According to r2SCAN meta-GGA, a Ca-on-Ag substitution in AgBi₂O₃F in P2₁/m, monoclinic (1 out of 4) has a substitution energy E_sub of -3.76 eV.